| Crystal | Symmetry | System | Method | Remark | Result |
|---|---|---|---|---|---|
| clean C54-TiSi2(001) | - | reaction [C4H9S]* + Ru(tmm)(CO)3 → [C4H9S]Ru(tmm)(CO)2* + CO (Ru(tmm)(CO)3 = tricarbonyl(trimethylenemethane)ruthenium) at a full inhibitor layer of butanethiol (bound by BuSH → C4H9S* + H*; 5.1 per nm²), surface cell area 1.57 nm², p = 10 Pa | transition-state theory on rev-vdW-DF2//r2SCAN+rVV10 | not checked against measurements; a structure isn't fully relaxed; from a constrained structure, not a true saddle; the final products' energy is unknown; the slab has a lower form; with estimated vibrations | lg(r_net / s⁻¹) per site, competing pathways excluded, T = 150 °C -54.7; lg(r_net / s⁻¹) per site, competing pathways excluded, T = 250 °C -44.7; lg(r_net / s⁻¹) per site, competing pathways excluded, T = 350 °C -37.9 |
| a-Si2N2O surface with 1.7 NH2 nm⁻², 3.4 OH nm⁻² and 3.4 NH nm⁻² | - | reaction O-H* + Ru(EtCp)2 → O-Ru(EtCp)* + EtCpH (Ru(EtCp)2 = bis(ethylcyclopentadienyl)ruthenium), supercell area of 1.18 nm² | rev-vdW-DF2//r2SCAN+rVV10 | r2SCAN+rVV10 missed its lab check on barriers; its edge-sharing tetrahedra may be unusually reactive; one patch of a glass that a learned potential made; the slab has a lower form | activation barrier from the adsorbed state 2.02 eV; transition-state level, with the zero of energy at the separated reactants 1.18 eV |
| O at an interstitial site in amorphous In-Ga-Zn oxide (In:Ga:Zn = 10:1:1 at. ratio) | - | site whose q = 0 relaxed structure is a peroxide, In–O distances 2.13 and 2.20 Å to one O and 2.14, 2.29 and 2.47 Å to its partner | DD-PBE0 | a learned potential made the glass; not checked against measurements, and a related check on crystals missed; one site in one model | (0/2−) CTL below the CBM 1.06 eV; (0/2−) CTL above the VBM 1.74 eV |
| p(2×2) asymmetric-dimer reconstruction of clean Si(100) | - | C atom (in CH3Cl2Si; bonded to 3 H and Si) of reacted SiMeCl3 (split into CH3Cl2Si (on Si) and Cl (on Si)), θ = 0.85 nm⁻² | HSE06 ΔSCF on r2SCAN+rVV10 geometries | not checked against measurements; other products may be lower | core-level C 1s binding-energy shift (relative to C bonded to 3 H and Si in gaseous SiMeCl3) -1.49 eV |
| gaseous FeI3 | - | name: iron triiodide | ωB97M-V//ωB97X-D3(BJ) | - | spin multiplicity of the ground state 6 |
| Bi-substituted Si3Ge (P-4m2, 12.5% of the Ge sublattice, dopant concentration 1.5×10²¹ cm⁻³) | - | ordered-alloy model without spin-orbit coupling, periodic arrangement of neutral dopant atoms, undoped bulk r2SCAN cell dimensions | TASK on r2SCAN geometries | not checked against measurements | free-electron count per dopant 1 |
| amorphous InGaZnO4 | - | Ga atom (bonded to 4 O; 2.92 Å from the defect) at an O vacancy holding one H (charge +1; as H on metal; the missing O was bonded to 1 In, 1 Ga and 1 Zn; nearest metals Zn at 1.9 Å, Ga at 2.0 Å, In at 2.2 Å, Ga at 2.6 Å and Ga at 2.9 Å) | HSE06 on r2SCAN geometries | such values missed their lab check; a learned potential made the glass | C_Q(⁷¹Ga) -11.1 MHz |
| cubic Y2O3 | Ia-3 | vacancy of O next to a vacancy of O, in its lowest form at each charge | r2SCAN | not checked against measurements | relaxation volume at charge +1, Fermi level at the top of the valence band 1.8 Å^3; relaxation volume in charge state +1 with the Fermi level at the conduction band minimum 6.1 Å^3 |
| β-Si3N4(0001) with 6.0 NH2 and 6.0 NH per nm² | - | Si atom (in C2H9N2Si; bonded to H and 2 N, and to N of the surface) of the adsorbed product of the step N-SiH(NMe2)2* + NH3 → N-SiH(NH2)(NMe2)* + HNMe2 (earlier: SiH(NMe2)3 binds at N-H and loses NMe2 as HNMe2), coverage 0.67 per nm² | HSE06 ΔSCF on r2SCAN+rVV10 geometries | not checked against measurements; the product may have lower forms | core-level Si 2p3/2 binding-energy shift (relative to Si bonded to H and 3 N in gaseous SiH(NMe2)3) -1.09 eV |
| single Cu adatom on the Mo(110) surface alloy with 25 at.% Pd in the outermost layer | - | - | transition-state theory on r2SCAN+rVV10 | not checked against measurements; the added element's arrangement is assumed; the prefactor is assumed, and may be tenfold off | adatom-surface atom exchange rate per path at 25 °C 0.96 s⁻¹; adatom-surface atom exchange rate per path at 100 °C 290 s⁻¹; adatom-surface atom exchange rate per path at 250 °C 190000 s⁻¹; adatom-surface atom exchange rate per path at 400 °C 7e+06 s⁻¹ |
| gaseous HfCp2H | - | name: bis(cyclopentadienyl)hydridohafnium | ωB97M-V//ωB97X-D3(BJ) | - | ΔE_relax (cation, neutral geometry → cation geometry) -0.10 eV |
| gas-phase dissociative electron attachment e⁻ + AsMe2(SMe) → AsMe(SMe) + CH3⁻ | - | - | PBE0-D3(BJ)//ωB97X-D3(BJ) | not checked against measurements | thermochemical threshold at 0 K 2.58 eV |
| clean W(110) | - | reaction C6H6 → C6H5* + H* (by C-H scission), surface cell area 1.13 nm², p = 10 Pa | transition-state theory on optB88-vdW//r2SCAN+rVV10 | r2SCAN+rVV10 missed its lab check on sticking probabilities | Arrhenius activation energy of the surface reaction starting from the adsorbed state at 250 °C 0.75 eV; log10 of the forward rate constant from the adsorbed state (s⁻¹) at 250 °C 6.3; base-10 logarithm of the reverse rate coefficient in s⁻¹ at 250 °C 4.5; log10 of the reaction probability at 250 °C 0.0 |
| free-standing ZrO2 slab (parent phase: polar orthorhombic Pca21, orientation: (111), cation layers: 5) | - | P ∥ c, 1 H2O(ads) per face and 1 H⁺ transferred (+ face → − face) per 46 Å² cell | r2SCAN+rVV10 | not checked against measurements; sensitive to the arrangement of H; the k-mesh can miss a band edge | bulk-based EA of the positively polarized surface 2.47 eV; χ (bulk CBM, P⁻ surface) 2.44 eV |
| amorphous In-Ga-Zn oxide (In:Ga:Zn = 2:1:2) | - | O atom (neighbours Zn at 1.95 Å (which has 4 O), In at 2.08 Å (5 O), Ga at 2.15 Å (5 O), Zn at 2.18 Å (5 O)), defect-free, quenched sample 2, 1 eV broadening, energy scale calibrated to ZnO's measured peak | r2SCAN with a full core hole | not checked against measurements; a learned potential made the glass | peak absorption cross section at the oxygen K edge (1st peak out of 4) 0.78 Mb; peak absorption cross section at the oxygen K edge (2nd peak out of 4) 0.82 Mb; O K-edge XAS peak height (absolute cross section, 3rd of 4 peaks) 0.76 Mb; O K-edge absorption cross section at the 4th of 4 peaks 0.39 Mb |
| 4H-SiC | P6_3mc | complex formed by Cl incorporated on the C sublattice and P incorporated on the C sublattice, 4H polytype, charge -1, C1 symmetry, local vibrational mode: the 2nd highest of 2, in a phonon gap | PBEsol at r2SCAN's lattice | its lab check passed, but had no case like this | vibrational frequency in the harmonic approximation 626 cm⁻¹ |
| hydroxylated m-HfO2(-111) with terminal and bridging OH coverages of 2.3 and 2.3 nm⁻² | - | Mg atom (bonded to 6 C, and to 2 O of the surface) of intact adsorbed MgCp2, θ = 0.76 nm⁻² | PBEsol ΔSCF on r2SCAN+rVV10 geometries | not checked against measurements; partly dissociated, with a bond stretched by over 18% | core-level Mg 2p3/2 binding-energy shift (relative to Mg bonded to 10 C in gaseous MgCp2) -1.33 eV |
| threefold-coordinated Si atom with one dangling bond and three O neighbours, near the interface between SiO2 and Si0.75Ge0.25(110) strained to the Si lattice | - | 4.3 Å into the amorphous SiO2 from interface 2, total charge 0, reaction: Si• + NH3 → Si-NH2 + H | r2SCAN | one path at one site in one model; the bonds that change differ from those named; an end point may not be fully relaxed; the products have a lower arrangement; only H's modes are counted; not checked against measurements | ΔE_ZPE‡ (forward, H) -0.261 eV; ZPE correction to the forward barrier (D) -0.184 eV; zero-point energy correction to the reverse barrier for hydrogen 0.026 eV; ZPE correction to the reverse activation energy (D) 0.018 eV; reaction ZPE change, products minus reactants, with ¹H -0.286 eV; change in reaction energy due to zero-point energy, deuterated -0.202 eV |
| clean Co(0001) | - | reaction [C4H9S]* + Hf(NMe2)4 → NMe2* + [C4H9S]Hf(NMe2)3 (Hf(NMe2)4 = tetrakis(dimethylamido)hafnium) at a full inhibitor layer of butanethiol (bound by BuSH → C4H9S* + ½ H2; 6.1 per nm²), less one molecule per cell,, supercell area of 1.47 nm² | r2SCAN+rVV10 | not checked against measurements; an inhibitor lifts off the surface, over an unknown barrier; from a constrained structure, not a true saddle | transition-state level, with the zero of energy at the separated reactants 3.19 eV; activation barrier from the adsorbed state 3.81 eV |
| tetragonal (P42/nmc) Hf0.5Zr0.5O2 with V on 12.5% of the cation sites and compensating vacancies on 3.12% of the cation sites | - | stress-free, one quasi-random Zr14Hf13V4O64 cell | HSE06 | the same calculation in r2SCAN+rVV10 missed its lab check; the tetragonal cell is distorted, and is tetragonal only on average | εr^S (static, mean) 29.0; minimum principal static dielectric constant (clamped, constant strain) 21.3; second-largest principal static permittivity at constant strain 30.1; largest eigenvalue of the static dielectric tensor at fixed strain 35.8 |
| amorphous SiO2 slab bearing 4.1 OH per square nanometer of surface | - | band of the bend of OH bonded to Si (mixed with the Si-O stretch of OH bonded to Si; the higher in wavenumber of 2 such; 2 modes per cell) at the reacting site before the step O-H* + O-MoCl4* → (O)2MoCl3* + HCl (earlier: MoCl5 binds at O-H and loses Cl as HCl), simulation cell of 1.5 nm² | PBEsol | such values missed their lab check in r2SCAN+rVV10; one small patch, and a learned potential made the glass | harmonic vibrational frequency (intensity-weighted average) 873 cm⁻¹ |
| amorphous In-Zn-O with In:Zn = 5:1 | - | In atom (bonded to 5 O; 3.14 Å from the defect) at an O vacancy holding one H (charge +1; as H on metal; the missing O was bonded to 3 In; nearest metals In at 2.1 Å, In at 2.3 Å, In at 2.5 Å, In at 3.1 Å and In at 3.2 Å) | r2SCAN | not checked against measurements; a learned potential made the glass; without the cell's charged background, about 0.2 eV higher per unit of positive charge; with the core hole its sign may differ | In 1s BE shift (initial state only) vs. mean In BE of the defect-free film 0.08 eV; initial-state chemical shift of the In 1s XPS binding energy from the same atom's defect-free value 0.06 eV |
| isolated neutral Si–W atom pair | - | state: lowest found, energy reference: free atoms | scalar-relativistic ωB97M-V | not checked against measurements | interaction energy ΔE_int at 0.6 Å 803.1 eV; interaction energy ΔE_int at 0.7 Å 472.5 eV; interaction energy ΔE_int at 0.8 Å 293.3 eV |
| w-AlN | - | Co incorporated on the Al sublattice, neutral charge state, spin magnetic moment 4 μB | HSE06 (partly with r2SCAN force constants) + T-matrix | not checked against measurements; leaves out scattering by the defect's spin or reorientation | resonant frequency of phonon–defect scattering 4.9 THz |
| non-polar orthorhombic (Pbcn) HfO2 with In on 18.8% of the cation sites and compensating vacancies on 4.69% of the O sites | - | stress-free, one quasi-random Hf26In6O61 cell | r2SCAN+rVV10 | - | unit-cell volume per cation site 36.44 Å^3 |
| transition state of the gas-phase ligand exchange Ni(CH2CHCH2)Cp + SiH3N(CH3)2 → Ni(N(CH3)2)Cp + SiH3CH2CHCH2 | - | singlet pathway | ωB97X-D3(BJ) | spin-contaminated | length of the breaking Ni–C bond 2.65 Å; Mayer bond order (MBO) of the Ni–C bond being broken 0.10; length of the breaking Si–N bond 2.51 Å; Mayer bond order (MBO) of the Si–N bond being broken 0.18; d(Ni–N) of the forming bond 1.83 Å; Mayer bond order of the developing nickel–nitrogen bond 0.77 |
| SiHBr_ads → SiH_ads + Br_ads on silicon-terminated TaSi2(10-12) | - | - | rev-vdW-DF2 | this method missed its lab check; the surface itself rearranges | energy barrier for the surface reaction from the adsorbed initial state 0.60 eV |
| reaction Ru(C2H5)Cp(CO)2* → Ru(cyclo[CCHCHCHCH])(C2H5)(CO)2* + H* on Ru(0001) precovered with 1.9 (Cp) per nm² | - | A = 1.59 nm² | harmonic transition-state theory on optB88-vdW//rev-vdW-DF2 | the same calculation in rev-vdW-DF2 missed its lab check on clean surfaces' barriers; may be too fast, as any rise to the separated fragments isn't counted | lg(k_fwd/s⁻¹) at 200 °C 9.8; lg(k_fwd/s⁻¹) at 300 °C 10.3; lg(k_fwd/s⁻¹) at 400 °C 10.7; log10 of the reactive sticking probability at 300 °C, assuming no blocking by the layer 0.0 |
| TiI4 + BCl3 → TiClI3 + BCl2I (gas-phase ligand exchange) | - | - | transition-state theory with Eckart tunneling on r2SCAN-D4//ωB97X-D3(BJ) | not checked against measurements | log10(k∞/cm³ molecule⁻¹ s⁻¹) at 100 °C -22.9; log10(k∞/cm³ molecule⁻¹ s⁻¹) at 200 °C -21.1; log10(k∞/cm³ molecule⁻¹ s⁻¹) at 300 °C -19.8; log10(k∞/cm³ molecule⁻¹ s⁻¹) at 400 °C -18.9 |
| the gas-phase dissociative electron attachment e⁻ + PCl2(OiPr) → PCl2⁻ + OiPr | - | - | PBE0-D3(BJ)//ωB97X-D3(BJ) | not checked against measurements | thermochemical threshold at 0 K 2.14 eV |
| amorphous Al2O3 surface bearing 7.2 OH groups per nm² | - | Mo(CO)6 adsorbed on a full inhibitor layer of isopropanol (bound by iPrOH + OH* → C3H7O* + H2O; 3.6 per nm²), surface cell area 1.11 nm², p = 10 Pa | transition-state theory on ωB97M-V//r2SCAN+rVV10 | not checked against measurements; one patch of a glass that a learned potential made; the slab has a lower form; with estimated vibrations | log10 of the equilibrium site occupancy (fraction of sites) by the intact molecule at 250 °C, neglecting reactions -7.7 |
| a-Al2O3/β-Ga2O3(-201) | - | model's 14 O atoms bonded to three Ga and one Al in the β-Ga2O3 in a stack | PBEsol on HSE06 geometries | atoms' shifts narrowly missed their lab check; one small model of the interface; the glass has partly ordered | mean initial-state O 1s binding-energy shift (relative to the mean line inside the β-Ga2O3) -0.13 eV; lowest initial-state O 1s binding-energy shift (relative to the mean line inside the β-Ga2O3) -0.49 eV; highest initial-state O 1s binding-energy shift (relative to the mean line inside the β-Ga2O3) 0.39 eV |